First-principles data

When K2Cu2Si3C in I4mm, #107 is calculated with HSE06 (remark: doubtful: the cell and its end members may not have kept one structure), the E_mix (ref. KCuC2 and KCuSi2, both P4/mmm) is 156.3 meV atom⁻¹.